Computed values

Within DFT-HSE06, Ni9AuSn2 (P-3m1) (remark: doubtful: it includes the strain energy of another functional's geometry) is found to have a ΔE_f of 0.02 eV per atom.

Within DFT-PBEsol, InLaRb2O4 (P2/m, monoclinic) is found to have a ΔE_f of -2.08 eV per atom.